crystal	space group	functional	ε_∞ (r2SCAN)
GaNbO₄	Pnc2, #30	DFT-r2SCAN	5.07
Lu₂CdSnO₆	R3, #146	DFT-r2SCAN	4.13
Mg2NbN3	Cmcm	DFT-r2SCAN	6.08
LiAlTiO₄	Imma, #74	DFT-r2SCAN	3.93